Computed values

According to r2SCAN, with a whole hole, nitryl fluoride (C2/c) (element: F, hole: whole) has a first inflection of the F K edge with a whole hole of 684.4 eV, a first peak of the F K edge with a whole hole of 684.8 eV, a cross-section at the first peak of the F K edge with a whole hole of 1.681 Mb and a tallest peak of the F K edge with a whole hole of 684.8 eV.